Q: What does r²SCAN give for Pd on the Cu site in Ni$_3$Cu (P4/mmm) (1 of 8 replaced)?
A: The density of states within about 0.4 eV of the Fermi level is 1.024 states/eV per atom, the spin polarisation near the Fermi level is -69.70 %, the net spin moment of the cell is 16.04 μB and the largest spin moment on one atom is 0.810 μB.

Q: What does r²SCAN+SOC give for Re on the Pd site in B2 PdCu (Pm$\bar{3}$m) (1 of 16 replaced) (remark: doubtful)?
A: The density of states within about 0.4 eV of the Fermi level is 0.686 states/eV per atom.